Compound  Symmetry  Case  Theory  Result
SrGe4O9  C2  -  hybrid DFT (HSE06)  lowest zone-centre optic mode frequency (negative when imaginary) 66.80 1/cm
gallium aluminum nitride (GaAlN2)  R-3m  under uniaxial strain of +1.6% in the [11-20] direction  DFT (PBEsol)  lowest zone-centre optic mode frequency (negative when imaginary) 177.1 1/cm; lattice thermal conductivity (κxx + κyy + κzz)/3 at 300 K 15.58 W/(m·K); κL perpendicular to c at 300 K 15.47 W/(m·K); lattice thermal conductivity in the c direction at 300 K 15.80 W/(m·K); average lattice thermal conductivity of the isotopically pure crystal at 300 K 15.67 W/(m·K)
intermetallic BaCaCu2Zn2  P-3m1  lattice parameters set to BaCaAg2Zn2 values  PET-MAD-S 1.6 (machine-learned potential)  lowest zone-centre optic mode frequency (negative when imaginary) 40.72 1/cm
barium lead niobium oxide (BaPbNb2O6)  Fm-3m  P = 7.5 GPa  PET-OMat-S (machine-learned potential)  lowest zone-centre optic mode frequency (negative when imaginary) 39.44 1/cm
rubidium potassium sulfide (RbK3S2)  P-4m2  -  DFT (PBEsol)  lowest zone-centre optic mode frequency (negative when imaginary) 64.84 1/cm; average electronic part of the relative permittivity 3.197; lattice thermal conductivity (κxx + κyy + κzz)/3 at 300 K 1.771 W/(m·K); κL perpendicular to c at 300 K 1.849 W/(m·K); lattice thermal conductivity in the c direction at 300 K 1.616 W/(m·K); average lattice thermal conductivity of the isotopically pure crystal at 300 K 1.776 W/(m·K)
barium calcium zinc silicide (BaCaZn2Si2)  P-3m1  -  HSEsol  lowest zone-centre optic mode frequency (negative when imaginary) 87.07 1/cm
Ti2Ir  I4/mmm  -  MACE-MPA-0 (machine-learned potential)  lowest zone-centre optic mode frequency (negative when imaginary) 166.3 1/cm
Ge5SnS4Se2  P-3m1  -  DFT (r2SCAN)  lowest zone-centre optic mode frequency (negative when imaginary) -129.5 1/cm